DFT results

Crystal, Space group, System, Functional, Remark, Result
TiCoPo, "F-43m, #216", -, DFT-r2SCAN, -, compression modulus 100 GPa
V4Mo3Tc, "Pmmm, #47", -, DFT-r2SCAN, -, compression modulus 239 GPa
(111) Ni6GaO8 surface, "Fm-3m, #225", slab: large, "BEEF-vdW, on RPBE's structures", -, adsorption energy ΔE_ads of OH calculated with the BEEF-vdW functional 0.40 eV; adsorption energy ΔE_ads of OOH calculated with the BEEF-vdW functional 3.03 eV; BEEF-vdW adsorption energy difference (OH minus OOH) -2.63 eV
Rb3BO3, P21/c, -, DFT-r2SCAN, -, D_calc 3.96 g cm⁻³; energy relative to competing phases 6 meV per atom; crystal binding energy relative to isolated atoms 4.46 eV atom⁻¹
HfGe2, "I41/amd, #141", -, DFT-r2SCAN, -, heat of formation -0.48 eV atom⁻¹
Na6SeS5, "P321, #150", -, "the study of doping limits (r²SCAN+rVV10, against HSE06's band edges)", -, p-type doping limit relative to the valence band maximum -0.55 eV
(110) RbAu surface, "F-43m, #216", -, band alignment in G0W0 (on r²SCAN's bands), about 0.5 eV less on a face of like energy, "E_vac − E_VBM at the G0W0 level 6.75 eV; EA (G0W0, most stable surface) 1.52 eV"
Li7Ti12CuB32Cl, "R3m, #160", -, DFT-r2SCAN, -, D_calc 3.39 g cm⁻³; energy relative to competing phases 27 meV per atom; crystal binding energy relative to isolated atoms 5.98 eV atom⁻¹; Fermi-level density of states 0.12 per eV per atom